Computed values

compound & symmetry & functional & Hill shear modulus [GPa] & Hill-averaged Young's modulus [GPa] & ΔH_mix from the Fm3̄m end members Ag and Al [meV/atom] & Voigt-Reuss-Hill Poisson ratio ν_VRH & longitudinal wave velocity of the polycrystalline aggregate [km/s] & isotropic aggregate VS [km/s] \\
\hline
Ag₃Al & Pm3̄m & MACE-MPA-0 (machine-learned potential) & 25.80 & 70.06 & -47.97 & 0.358 & 3.708 & 1.746 \\